Task: estimate the HSE06 result for tetragonal InTl2 (I4/mmm, tetragonal).
Answer: volume per atom 29 Å3/atom

Q: What does PBEsol give for B2PAs (P-4m2)?
A: The volume per atom is 13 Å3/atom.

Task: estimate the HSE06 result for Mg2YFe2 (I4/mmm) (remark: doubtful).
Answer: volume per atom 21 Å3/atom

Task: estimate the r2SCAN result for trigonal ordered AlP0.5As0.5 (P3m1, trigonal) (-1.2% biaxial strain in the (0001) plane).
Answer: volume per atom 21 Å3/atom

Task: estimate the r2SCAN result for cubic HgAt (F-43m, cubic).
Answer: volume per atom 49 Å3/atom

Task: estimate the PET-OMat-S (machine-learned potential) result for tetragonal Au2AgCu2Sn (P-4m2, tetragonal).
Answer: volume per atom 20 Å3/atom

Q: What does r2SCAN give for orthorhombic ordered Mo1.5W0.5N (Pmm2, orthorhombic)?
A: The volume per atom is 12 Å3/atom.

Q: What does HISS give for cubic TaAlPt4 (F-43m, cubic)?
A: The volume per atom is 16 Å3/atom.